Calculated properties

Formula  Symmetry  Case  Functional  Remark  Result
ZnCs2S2  Ibam  at the lattice parameters of Rb2ZnS2  PBEsol  doubtful  hole mass (harmonic mean over directions) 1.741 m_e
MgHgZn3Se5  Imm2  -  PBEsol  -  hole mass (harmonic mean over directions) 0.246 m_e
In2CaI4  C2/m  -  EV93  doubtful  hole mass (harmonic mean over directions) 1.807 m_e
C20H8S2  P21/c  at 1.5 GPa  LDA  doubtful  hole mass (harmonic mean over directions) 3.393 m_e
CrInO4  P-3m1  on the lattice of MoInO4  HSE06  doubtful  hole mass (harmonic mean over directions) 4.146 m_e
Na4Ag2I5Cl  C2/m  -  PBEsol  -  hole mass (harmonic mean over directions) 0.654 m_e
SrPbHf2O6  P4/mmm  -  r²SCAN  doubtful  hole mass (harmonic mean over directions) 1.496 m_e
γ-Si3N4  Fd-3m  +1.6% uniaxial strain along [110]  PBEsol  -  hole mass (harmonic mean over directions) 0.752 m_e; energy relative to the unstrained cell 3.912 meV/atom; uniaxial stress, positive in tension 9.542 GPa
TaSn2FeO8  Immm  -  PBEsol  not the ground state; doubtful  hole mass (harmonic mean over directions) 2.214 m_e
Ge2MgSSe2  P-3m1  -  PBEsol  -  hole mass (harmonic mean over directions) 0.198 m_e
orthorhombic tridymite (SiO2)  C2221  +1.8% shear strain between [001] and [100]  r²SCAN  doubtful  hole mass (harmonic mean over directions) 2.728 m_e
LaOH  F-43m  -  PBEsol  -  hole mass (harmonic mean over directions) 1.375 m_e